DFT results

## Nd4NiMn3O12 [P-1, triclinic]
r²SCAN+U results
volume per atom: 11.7 Å3/atom

## Si8Te7Se [R3m]
r²SCAN+rVV10 results
remark: without scattering by electrons
κ_ph,a (300 K, r2SCAN BTE): 4.50 W/m·K
r2SCAN lattice thermal conductivity κ_L in the b direction at 300 K from the phonon Boltzmann equation: 4.50 W/m·K
c-axis lattice thermal conductivity at 300 K from the Boltzmann transport equation with r2SCAN: 3.29 W/m·K
isotope-pure κ_ph at T = 300 K, averaged over directions (BTE, r2SCAN): 4.15 W/m·K
LTC in the direction of easiest heat flow at 300 K from the phonon Boltzmann equation at the r2SCAN level: 4.50 W/m·K

## W2Mo5 [R-3m, rhombohedral]
phonons alone in r²SCAN, at 300 K results
r2SCAN electron mean free path at 300 K: 13.5 nm

## TiV3C4 [I4/mmm, tetragonal]
r2SCAN results
enthalpy of formation: -0.64 eV atom⁻¹